Computed values

MnBr2 in P-3m1 | r²SCAN+U+rVV10 | shear modulus 15 GPa | Young's modulus 38 GPa